When orthorhombic Cd2Zn2STe3 in Cmm2 is calculated with PET-OMat-S (machine-learned potential), the E_form is -0.49 eV/atom.

We ran rVV10 on monoclinic Mn2GeBr6 in C2/m and found that its E_form is -0.96 eV/atom.

When a sheet of TaGaOCl4 in C2 (1 layer) is calculated with hybrid DFT (HSE06) (remark: doubtful: it includes the strain energy of another functional's geometry), the E_form is -1.57 eV/atom.

When rhombohedral WMoCa6O12 in R-3 is calculated with DFT (r2SCAN), the E_form is -3.03 eV/atom.

When triclinic Ba4Zn4P2BiSbO2 in P1 is calculated with DFT (r2SCAN), the E_form is -1.28 eV/atom.

We ran DFT (r2SCAN) on monoclinic RhCs4O4 in C2/m and found that its E_form is -1.28 eV/atom.

When monoclinic HgCdMg2SeTe3 in Pm is calculated with DFT (PBEsol), the E_form is -0.59 eV/atom.

We ran DFT (r2SCAN) on monoclinic CuRaB2O5 in C2 and found that its E_form is -2.37 eV/atom.

We ran SevenNet-l3i5 (machine-learned potential) on tetragonal SnInCo2La10 in I4/mmm and found that its E_form is -0.30 eV/atom.

When rhombohedral TlKCl2 in R3m is calculated with BLYP (remark: doubtful: it includes the strain energy of another functional's geometry), the E_form is -1.58 eV/atom.

When a nanosheet of rhombohedral W2Nb2O11 in R-3m (1 monolayer) is calculated with rVV10, the E_form is -2.46 eV/atom.

When HfTi3Mn2 in P4/mmm is calculated with DFT (PBEsol), the E_form is -0.17 eV/atom.

We ran MACE-MPA-0+D3(BJ) (machine-learned potential) on a nanosheet of monoclinic SnGeBi4Te8 in Cm (1 monolayer) and found that its E_form is -0.16 eV/atom.

When a nanosheet of monoclinic SnMnSe4 in C2/m (1 monolayer) is calculated with DFT (LDA), the E_form is -0.27 eV/atom.

We ran hybrid DFT (HSE06) on Ag5Sn in C2/m (remark: doubtful: it includes the strain energy of another functional's geometry) and found that its E_form is -0.01 eV/atom.

We ran PET-OMat-S (machine-learned potential) on monoclinic GaIn2BiS6 in P21/m and found that its E_form is -0.54 eV/atom.

We ran DFT (LDA) on Cs2AgPbBr3Cl3 in Fmm2 and found that its E_form is -1.48 eV/atom.

We ran DFT (LDA) on Mn4CoNi15 in P4/mmm (remark: doubtful: it includes the strain energy of another functional's geometry) and found that its E_form is 0.02 eV/atom.

We ran DFT (r2SCAN) on Ba2Sr2PbTe5 in Amm2 and found that its E_form is -1.74 eV/atom.

When orthorhombic ReWS4 in Pmmn is calculated with DFT (r2SCAN) (remark: doubtful: it includes the strain energy of another functional's geometry), the E_form is -0.64 eV/atom.

When HgPbGe4Se4Te2 in Cm is calculated with DFT (PBEsol), the E_form is -0.20 eV/atom.

We ran DFT (PBEsol) on Mo4CoGaSe2S6 in R3m and found that its E_form is -0.70 eV/atom.

We ran DFT (LDA) on rhombohedral Al4PtCo3 in R3 (remark: doubtful: it includes the strain energy of another functional's geometry) and found that its E_form is -0.62 eV/atom.

We ran optB88-vdW on trigonal Sn2BaTe3 in P-3m1 (remark: doubtful: it includes the strain energy of another functional's geometry) and found that its E_form is -0.77 eV/atom.